Q: What does PET-OMat-S+D3(BJ) (machine-learned potential) give for BeZn3Se2Te2 (Pmm2) (remark: without LO-TO splitting)?
A: The highest zone-center phonon is 486 cm⁻¹.

Q: What does r2SCAN give for Hf4NbMoC6 (C2/m) (remark: without LO-TO splitting)?
A: The highest zone-center phonon is 701 cm⁻¹.